[HSE06 hybrid DFT] ThTe2I2 in #12, sheet, 2 layers: ionization potential = 5.90 eV
[DFT-LDA] MoTaSe2Te2 in #156, I_Te center (next to 3 Ta), 1 in 8: density of states within about 0.4 eV of the Fermi level = 0.277 states/eV per atom
[GGA-PBE] Li2TaNbO6 in R-3: elastic constant C33 = 275.8 GPa, elastic constant C44 = 110.3 GPa, Poisson's ratio (Hill average) = 0.220, longitudinal speed of sound in a polycrystal = 6.826 km/s, transverse speed of sound in a polycrystal = 4.088 km/s, elastic Debye temperature = 608.4 K
[RPBE+D3] tin sulfide SnS2 in #122, (1 1 0) slab, 9.5 Å film (remark: doubtful: it includes the strain energy of another functional's geometry): surface energy = 0.68 J/m2
[PET-OMAD-S+D3(BJ) (machine-learned potential)] InGaSSe in R3m (remark: without LO-TO splitting): highest zone-center phonon = 301 cm-1
[BLYP] LiNiOS in P3m1, (11-20) surface, 4.5 Å film: work function = 4.91 eV
[MS2] Pt2Nb2SSe7 in #6: density of states within about 0.4 eV of the Fermi level = 0.391 states/eV per atom
[GGA-PBE] WO3 in Pm-3m, neutral H interstitial, 32-atom cell: net spin moment of the cell = 0.998 μB, largest spin moment on one atom = 0.383 μB
[GGA-PBE] intermetallic Zr3Ga2(1 0 0) surface in #127, 7.4 Å film: density of states within about 0.2 eV of the Fermi level = 1.472 states/eV per atom
[MS2] MnSeO3 in Pnma, (100) surface, 12.0 Å film (remark: not the ground state): magnetic moment = 1.00 μB/atom
[rev-vdW-DF2] CrPS4 in #12, sheet, 1 layer: electron affinity = 5.18 eV
[GGA-PBEsol] HfTiO4 in P2/c, (001) surface, 5.0 Å film: surface energy = 1.19 J/m2
[PET-OMat-S (machine-learned potential)] Ge3Si3N8 in #9, B_Ge center (site 1 of 3), 1 in 6: substitution energy = 0.16 eV
[GGA-PBEsol] Pb4Se3Te in C2/m, (100) surface, 7.1 Å film: electron affinity = 4.92 eV
[r2SCAN meta-GGA] scheelite-type ThGeO4(0 0 1) surface, 5.7 Å film: ionization potential = 6.89 eV
[GGA-PBEsol] Pb4SSe2Te in #12: volume = 28.8 Å³/atom